According to r2SCAN meta-GGA, Sn₃CaSr₆N₂ [Cmmm] has a total solar absorptance of an opaque surface of 62 %, a daylight transmission at 10 nm thickness of 38 %, a hyperbolic spectral bandwidth Δ(ħω) of 0.05 eV and a mean ε2 over 800–2500 nm (interband only, no Drude term) of 7.9.

At the r2SCAN meta-GGA level, Ga₄PtRh₅ [P4/mmm] shows a number of electrons in occupied 4d states per Rh atom of 8.4, a band center ε_4d − EF of occupied Rh states of -2.90 eV, a number of electrons in occupied 5d states per Pt atom of 8.9, a band center ε_5d − EF of occupied Pt states of -2.87 eV, a number of electrons in occupied 4s states per Ga atom of 1.0 and a band center ε_4s − EF of occupied Ga states of -8.09 eV.